First-principles data

## Ge11O32Si5 (space group Cmmm)
evGW0 from r2SCAN results
smallest direct gap from eigenvalue self-consistent GW0: 5.87 eV

## Mg2SSe (space group R-3m)
evGW0 from r2SCAN results
smallest direct gap from eigenvalue self-consistent GW0: 4.76 eV